DFT results

Task: estimate the HSE06 on r2SCAN geometries result for an O atom (bonded to 2 In and 2 Ga at 1.86 to 2.42 Å) in InGaZnO4 (amorphous, low density, 5.24 g/cm³) (no defects, quench #2) (remark: such values missed their lab check; a learned potential made the glass; the sign means little, as η is near 1).
Answer: ¹⁷O quadrupole coupling constant (C_Q) 2.75 MHz